Simulation summary

At the HSE level, Nb2VAu in Ama2 shows a density of states within about 0.2 eV of the Fermi level of 0.633 states/eV per atom, a spin polarisation near the Fermi level of 20.75 % and a largest spin moment on one atom of 1.721 μB.
According to PET-OMAD-S+D3(BJ) (machine-learned potential), SrBe2P2 in P-3m1 (remark: without LO-TO splitting) has a top optical phonon of 537 cm-1.
At the LDA level, cubic Ag<sub>5</sub>Ba in No. 216 shows a density of states within about 0.2 eV of the Fermi level of 0.599 states/eV per atom.
At the r²SCAN level, trigonal CdMg<sub>5</sub>O<sub>6</sub> in No. 164 shows a calculated band gap of 3.16 eV.
At the GGA-PBEsol level, rhombohedral BiSc<sub>2</sub>KO<sub>6</sub> in No. 146 (under 8 GPa pressure) shows a volume of 12.6 Å³/atom.
At the r²SCAN level, trigonal Zn<sub>3</sub>MgSSe<sub>3</sub> in No. 156 shows a volume of 22.8 Å³/atom.
At the HSE level, triclinic Ag<sub>2</sub>Ge in No. 2 shows a volume of 17.9 Å³/atom.
At the PET-MAD-S 1.6 (machine-learned potential) level, tetragonal Cu<sub>2</sub>GeSiAs<sub>4</sub> in No. 121 (remark: without LO-TO splitting) shows a top optical phonon of 397 cm-1.
According to GGA-PBEsol, trigonal MgKPCl<sub>6</sub> in No. 149 (biaxially strained by +3.6% in the (10-10) plane) (remark: without LO-TO splitting) has a top optical phonon of 369 cm-1.
According to r²SCAN, cubic PdLaAs in No. 216 has a hole mass (harmonic mean over directions) of 0.181 m_e.
At the r2SCAN+rVV10 level, tetragonal Al<sub>5</sub>RhRu<sub>4</sub> in No. 123 shows an energy of formation of -0.81 eV/atom.
At the HSE level, rhombohedral Co<sub>2</sub>LiNaO<sub>4</sub> in No. 166 (superlattice, 2/2 stacking) shows a calculated band gap of 4.13 eV.
At the TPSS level, monoclinic CdBe<sub>2</sub>Mg<sub>3</sub>Te<sub>6</sub> in No. 8 (remark: doubtful: it includes the strain energy of another functional's geometry) shows an energy of mixing from Be5CdTe6 and Mg5CdTe6 in the P31m structure of 38.79 meV/atom.
According to r²SCAN, BeCd3S4 in I-42m (on the lattice of BeCd3Se4) has a static permittivity of 11.7.
According to PET-MAD-S 1.6 (machine-learned potential), orthorhombic Ga<sub>2</sub>InSc<sub>3</sub>N<sub>6</sub> in No. 47 has a volume of 11.0 Å³/atom.
At the r²SCAN level, tetragonal Zn<sub>3</sub>BeSe<sub>4</sub> in No. 121 shows a density of 5.098 g/cm³, a mean distance to the nearest neighbour of 2.328 Å, a lattice constant a of 5.542 Å, a lattice constant c of 11.05 Å and a mean distance from the Se site to its 4 nearest neighbours of 2.400 Å.